{"compound": "SeAtBr", "space_group": "P1", "method": "r²SCAN+rVV10", "energy above hull [meV/atom]": 39, "density [g/cm³]": 5.28, "formation energy with spin-orbit coupling [eV/atom]": -0.080}
{"compound": "CsFeS2", "space_group": "Immm", "experimental value": "density 3.64 g/cm³ (X-ray density, X-ray diffraction)", "method": "r²SCAN+rVV10", "energy above hull [meV/atom]": 0.0, "cohesive energy [eV/atom]": 4.06, "density [g/cm³]": 3.71}